First-principles data

MgBa2B2S6 (C2/m, monoclinic), (100) face, 5.0 Å slab / GGA-PBEsol / surface formation energy: 0.50 J/m2
Sn4AuCo, (10-10) film, ~8 Å thick ({211} of the parent cubic lattice), outermost Sn replaced by Bi / DFT-LDA (remark: doubtful: a label or description may not fit the structure that was computed) / density of states within about 0.2 eV of the Fermi energy: 0.537 states/eV per atom
IrSrSi (P4/nmm, tetragonal), (100) face, 12.2 Å slab / DFT-LDA / density of states within about 0.2 eV of the Fermi energy: 0.659 states/eV per atom
ZrHf5C3N3 (P3m1, trigonal), neutral Hf vacancy (site 5 of 5), 36-atom supercell, elemental reference states / MACE-MPA-0 (machine-learned potential) / E_f: 3.28 eV
Au2YMg2 (I4/mmm, tetragonal), (100) face, 6.1 Å slab / WC / theoretical E_gap: 0.00 eV
Hg2ZnSTe2 (I-4m2) / HSEsol / average electron effective mass: 0.04 m₀
Mg2Sn2GeO8 (C2) / AK13 (remark: doubtful) / reciprocal of the direction-averaged inverse hole effective mass: 3.150 m₀
ZnNi2Co (P4/mmm, tetragonal) / PET-OMat-S (machine-learned potential) / bulk modulus B0: 173 GPa